Calculated properties

We ran r²SCAN+U+rVV10 on Rb2MnCl4F2 (I4/mmm) and found that its shortest Mn–F distance is 1.81 angstrom, its shortest Mn–Cl distance is 2.29 angstrom and its shortest Rb–Cl distance is 3.35 angstrom.